Within r2SCAN+SOC, the (10-10) facet of Y-Pd-In-Al compound Y3PdIn2Al3 (P-62m) (d_slab = 6.2 Å) is found to have a WF of 3.44 eV.

Within r2SCAN, the (11-20) facet of Pt-Pd-Ni compound PtPdNi2 (R-3m) (d_slab = 6.7 Å) is found to have a total magnetic moment per atom of 0.67 μB/atom.